Simulation summary

## dissociative electron capture by gaseous AsFBr to give AsBr⁻ and atomic fluorine
r2SCAN-D4//ωB97X-D3(BJ) results
remark: not checked against measurements
minimum energy thermochemically required for the reaction at 0 K: 3.04 eV

## gas-phase ion-pair formation e⁻ + Rh(OMe)2 → Rh(OMe)⁺ (rearranged) + OCH3⁻ + e⁻
PBE0-D3(BJ)//ωB97X-D3(BJ) results
remark: not checked against measurements
minimum energy thermochemically required for the reaction at 0 K: 8.75 eV

## the gas-phase ion-pair formation e⁻ + InBr3(NHMe2) → InBr3⁻ + HNMe2⁺ + e⁻
PBE0-D3(BJ)//ωB97X-D3(BJ) results
remark: not checked against measurements
minimum energy thermochemically required for the reaction at 0 K: 6.99 eV

## gas-phase DEA pathway of W(PF3)2 with W(PF3)⁻ as the ionic fragment and PF3 as the neutral fragment
ωB97M-V//ωB97X-D3(BJ) results
remark: not checked against measurements; a ground state's spin is unsure
minimum energy thermochemically required for the reaction at 0 K: 0.09 eV

## the gas-phase dissociative electron attachment e⁻ + YH(OMe)2 → Y(OMe)2 + H⁻
ωB97M-V//ωB97X-D3(BJ) results
remark: not checked against measurements
minimum energy thermochemically required for the reaction at 0 K: 2.27 eV

## gas-phase dissociative electron attachment e⁻ + GaMe2(OSiMe3) → GaMe2⁻ + OSiMe3
r2SCAN-D4//ωB97X-D3(BJ) results
remark: not checked against measurements
minimum energy thermochemically required for the reaction at 0 K: 3.76 eV

## process CrO2Cl(g) + e⁻ → CrOCl(g) + O⁺(g) + 2e⁻
PBE0-D3(BJ)//ωB97X-D3(BJ) results
remark: not checked against measurements; the double hybrid and the other functionals disagree
minimum energy thermochemically required for the reaction at 0 K: 18.04 eV

## process Nb(SiH3)Cl4(g) + e⁻ → Nb(SiH3)Cl3(g) + Cl⁺(g) + 2e⁻
PBE0-D3(BJ)//ωB97X-D3(BJ) results
remark: not checked against measurements
minimum energy thermochemically required for the reaction at 0 K: 16.32 eV